DFT results

- MoTa [No. 65], constrained to the WMo lattice: PBEsol density of states within about 0.2 eV of the Fermi level 0.648 states/eV per atom, mean Fermi velocity 7.141 10⁵ m/s
- MgCdBr4, nanosheet: PBE hole mass (harmonic mean over directions) 0.932 m_e